Within r²SCAN, CdBe₈Ni₁₂RbAs₄ (space group Pmmm) is found to have a computed electronic band gap of 0.0 eV.
Within r2SCAN+rVV10, Zr₂Si (space group I4/mcm) is found to have a density ρ of 6.05 g/cm³, an energy above the convex hull of competing phases of -48 meV/atom, a cohesive energy per atom of 6.44 eV per atom and a total density of states (TDOS) at EF of 0.43 per eV per atom. In the lab, it shows a density of 5.96 g/cm³ (C16, calculated from X-ray cell).